DFT results

According to HSE06+SOC, hole-type charge carriers in YScO3 (Pnma) has a maximum PF/τ at 300 K of 7.7 ×10¹⁰ W/(m K² s), a maximum PF/τ at 600 K of 23 ×10¹⁰ W/(m K² s) and a maximum PF/τ at 900 K of 32 ×10¹⁰ W/(m K² s).

At the r²SCAN+SOC level, electrons as charge carriers in AlAsS3 (C2/m) shows a S (900 K, doping 1e+18 cm⁻³) of -676 uV/K, a S (900 K, doping 1e+19 cm⁻³) of -480 uV/K, a S (900 K, doping 1e+20 cm⁻³) of -283 uV/K and a S (900 K, doping 1e+21 cm⁻³) of -104 uV/K.

According to r²SCAN, BaMn2As2 (I4/mmm) (T/K = 600) has a frequency at 50% cumulative lattice thermal conductivity of 55 1/cm and a frequency at 90% cumulative lattice thermal conductivity of 155 1/cm.

At the r²SCAN level, Ca3YRhO6 (R-3c) (T/K = 300) shows a frequency at 50% cumulative lattice thermal conductivity of 82 1/cm and a frequency at 90% cumulative lattice thermal conductivity of 263 1/cm.